Within r²SCAN+rVV10, EtSH adsorbed on amorphous HfO2 with 6.7 F per nm² (associative (non-dissociative) adsorption at 0.84 nm⁻²) (remark: one small patch, and a learned potential made the glass; the surface is metastable, as it has a lower form) is found to have a shortest bond from adsorbate S to surface Hf of 2.77 Å and a largest change in S-C bond length on adsorption of 0.014 Å.